| Compound | Symmetry | System | Functional | Remark | Relative energy vs. the wurtzite polymorph [meV per atom] |
|---|---|---|---|---|---|
| zinc-blende GaN | F-43m | - | GFN1-xTB (tight binding) | - | -10.86 |
| AlN | R3m | - | PBEsol | - | 13.91 |
| NiAs-type MgSe | P63/mmc | - | LDA | doubtful: it includes the strain energy of another functional's geometry | -40.03 |
| wurtzite CdO | - | Cmc2₁ starting structure | RPA@r2SCAN | - | -0.070 |
| B3 BeS | - | - | HSE06+D3(BJ) | doubtful: it includes the strain energy of another functional's geometry | -8.08 |